First-principles data

Formula, Case, Functional, Remark, Average bond length between Sn in the second atomic layer and its host neighbors [Å], "Mean Sn-host bond length, fourth atomic layer [Å]", d_avg of the Sn–host bonds with Sn in atomic layer 6 [Å]
H-covered GaN(000-1), "neutral Sn atom on Ga's site, H on three top atoms in four, 1.05 nm² cell", r2SCAN+rVV10, the polar slab has an unscreened field, 2.06, 2.06, 2.05